Calculated properties

## Ca3CuAu6Ge4 (space group Imm2)
r2SCAN results
450 nm reflectance: 53 %
550 nm reflectance: 51 %
633 nm reflectance: 54 %
650 nm reflectance: 54 %

## Cu1 La2 Se1 (space group Cmcm)
r²SCAN+rVV10 results
450 nm reflectance: 32 %
550 nm reflectance: 34 %
633 nm reflectance: 46 %
650 nm reflectance: 50 %

## Ba3Cu11 (space group Immm)
r2SCAN results
450 nm reflectance: 50 %
550 nm reflectance: 56 %
633 nm reflectance: 58 %
650 nm reflectance: 59 %

## Au4 La3 Zn2 (space group C2/m)
r2SCAN results
450 nm reflectance: 48 %
550 nm reflectance: 59 %
633 nm reflectance: 71 %
650 nm reflectance: 72 %

## In6 La1 Sc1 (space group P4/mmm)
r2SCAN results
450 nm reflectance: 65 %
550 nm reflectance: 71 %
633 nm reflectance: 72 %
650 nm reflectance: 72 %

## Ge2 In1 Se3 Y6 (space group C2/m)
r²SCAN+rVV10 results
450 nm reflectance: 33 %
550 nm reflectance: 37 %
633 nm reflectance: 38 %
650 nm reflectance: 38 %

## Ga1 I1 Y1 (space group P$\bar{3}$m1)
r²SCAN+rVV10 results
450 nm reflectance: 34 %
550 nm reflectance: 42 %
633 nm reflectance: 46 %
650 nm reflectance: 45 %

## Ag1 Au2 Sr1 Zn1 (space group I$\bar{4}$m2)
r2SCAN results
450 nm reflectance: 64 %
550 nm reflectance: 63 %
633 nm reflectance: 71 %
650 nm reflectance: 73 %

## Co13 La1 (space group Fm$\bar{3}$c)
r2SCAN results
450 nm reflectance: 58 %
550 nm reflectance: 55 %
633 nm reflectance: 60 %
650 nm reflectance: 60 %

## Ga2 Pd1 Rh4 Sc1 (space group P4/mmm)
r2SCAN results
450 nm reflectance: 54 %
550 nm reflectance: 53 %
633 nm reflectance: 55 %
650 nm reflectance: 56 %

## Ba1 Cu5 P3 (space group Cmcm)
r2SCAN results
450 nm reflectance: 41 %
550 nm reflectance: 38 %
633 nm reflectance: 35 %
650 nm reflectance: 34 %

## ScIr2Al2 (space group P4/mbm)
r2SCAN results
450 nm reflectance: 47 %
550 nm reflectance: 50 %
633 nm reflectance: 52 %
650 nm reflectance: 54 %

## Mg1 Ni10 P3 (space group Fm$\bar{3}$m)
r2SCAN results
450 nm reflectance: 47 %
550 nm reflectance: 50 %
633 nm reflectance: 60 %
650 nm reflectance: 60 %

## Au1 Sb1 Y1 (space group P6$_{3}$/mmc)
r2SCAN results
450 nm reflectance: 52 %
550 nm reflectance: 52 %
633 nm reflectance: 51 %
650 nm reflectance: 51 %

## Ge4 Rh4 Sr3 (space group Immm)
r2SCAN results
450 nm reflectance: 49 %
550 nm reflectance: 56 %
633 nm reflectance: 56 %
650 nm reflectance: 56 %

## La2In3Ge2 (space group C2/m)
r2SCAN results
450 nm reflectance: 55 %
550 nm reflectance: 58 %
633 nm reflectance: 60 %
650 nm reflectance: 61 %

## H2 Hf2 Pd1 (space group I4/mmm)
r2SCAN results
450 nm reflectance: 30 %
550 nm reflectance: 39 %
633 nm reflectance: 48 %
650 nm reflectance: 50 %

## Cu1 Hf6 Te2 (space group P$\bar{6}$2m)
r2SCAN results
450 nm reflectance: 49 %
550 nm reflectance: 50 %
633 nm reflectance: 50 %
650 nm reflectance: 52 %

## Nb3Rh4Zn (space group Pmma)
r2SCAN results
450 nm reflectance: 57 %
550 nm reflectance: 60 %
633 nm reflectance: 61 %
650 nm reflectance: 61 %

## Cu2 Ni1 Zn2 (space group Cmmm)
r2SCAN results
450 nm reflectance: 48 %
550 nm reflectance: 62 %
633 nm reflectance: 68 %
650 nm reflectance: 70 %

## Pd1 Si3 Y3 (space group C2/m)
r2SCAN results
450 nm reflectance: 44 %
550 nm reflectance: 44 %
633 nm reflectance: 43 %
650 nm reflectance: 43 %

## Ag2 La1 Se4 Sn1 (space group P2/m)
r²SCAN+rVV10 results
450 nm reflectance: 36 %
550 nm reflectance: 27 %
633 nm reflectance: 30 %
650 nm reflectance: 31 %

## Ga1 Pt1 Tb1 (space group Pnma)
r2SCAN results
450 nm reflectance: 41 %
550 nm reflectance: 47 %
633 nm reflectance: 54 %
650 nm reflectance: 54 %

## Ga14 Mg1 Zn1 (space group Cmmm)
r2SCAN results
450 nm reflectance: 93 %
550 nm reflectance: 93 %
633 nm reflectance: 93 %
650 nm reflectance: 93 %

## Sb2 Ta5 V1 (space group P$\bar{4}$m2)
r2SCAN results
450 nm reflectance: 54 %
550 nm reflectance: 55 %
633 nm reflectance: 56 %
650 nm reflectance: 56 %

## Ga1 La1 Pt2 Si1 (space group P4/nmm)
r2SCAN results
450 nm reflectance: 42 %
550 nm reflectance: 46 %
633 nm reflectance: 53 %
650 nm reflectance: 54 %

## Ta6Ru5Pd (space group Immm)
r2SCAN results
450 nm reflectance: 56 %
550 nm reflectance: 53 %
633 nm reflectance: 55 %
650 nm reflectance: 55 %

## Ir4 La3 Zn4 (space group Immm)
r2SCAN results
450 nm reflectance: 60 %
550 nm reflectance: 60 %
633 nm reflectance: 60 %
650 nm reflectance: 60 %

## YRhPtAu (space group Pmmm)
r2SCAN results
450 nm reflectance: 54 %
550 nm reflectance: 57 %
633 nm reflectance: 53 %
650 nm reflectance: 52 %

## Ga1 Ni1 Rh2 (space group Fm$\bar{3}$m)
r2SCAN results
450 nm reflectance: 61 %
550 nm reflectance: 63 %
633 nm reflectance: 65 %
650 nm reflectance: 64 %

## Sc2 Zn1 Zr2 (space group I4/mmm)
r2SCAN results
450 nm reflectance: 50 %
550 nm reflectance: 48 %
633 nm reflectance: 58 %
650 nm reflectance: 60 %

## Cd3 Li4 Mg1 (space group P$\bar{4}$m2)
r2SCAN results
450 nm reflectance: 42 %
550 nm reflectance: 72 %
633 nm reflectance: 88 %
650 nm reflectance: 89 %